Simulation summary

r²SCAN gives SrZr3CS5 (P2_1/c) a magnetic moment of 0.00 μB/atom.

r²SCAN gives NaBa3Sc2InAs2O5 (I-4m2) a bulk modulus of 76 GPa.

r²SCAN predicts that V2Pd3Au (Cm) has a largest atomic moment of 1.76 μB, a magnetisation of 0.00 T and a size of the spin polarisation at Fermi level of 0.00 %.

r²SCAN gives BaTi2Se5 (P-3m1) a formation energy of -1.55 eV/atom.

r²SCAN gives Mn3B (P2_1/m) a largest atomic moment of 3.22 μB, a magnetisation of 0.73 T, a size of the spin polarisation at Fermi level of 4 % and a lead of parallel spins over the best other order of -167 meV per magnetic atom.

a learned potential, on a structure that the potential relaxed and DFT didn't gives Ta11Ni4H15 (C2) a volume by a learned potential, on a structure that it relaxed and DFT didn't of 9.10 Å³ per atom, a formation energy by a learned potential, on a structure that it relaxed and DFT didn't of -0.119 eV per atom and an energy above rivals by a learned potential, on a structure that it relaxed and DFT didn't of 71 meV per atom.

r²SCAN+rVV10 gives KCu2F6 (Ima2) a largest atomic moment of 0.98 μB, a magnetisation of 0.00 T, a size of the spin polarisation at Fermi level of 4 % and a lead of parallel spins over the best other order of -51 meV per magnetic atom.

vdW-DF3-opt2 gives Rb2YSbS4 (R-3m) a volume of 27.0 Å³/atom.